[r2SCAN] Ta6NbC7 (R-3m, No. 166): mean density of states in a window of roughly ±0.4 eV centred on EF = 0.306 states/eV per atom
[r2SCAN] Cr4GaSe8 (F-43m, No. 216) (remark: doubtful): mean density of states in a window of roughly ±0.4 eV centred on EF = 0.320 states/eV per atom, electron spin polarization in an energy window around EF = 56.22 %
[LDA] CoNiGeSi (Pm): mean density of states in a window of roughly ±0.4 eV centred on EF = 0.369 states/eV per atom
[LDA] Ca2IrO4 (Cmce): mean density of states in a window of roughly ±0.4 eV centred on EF = 0.465 states/eV per atom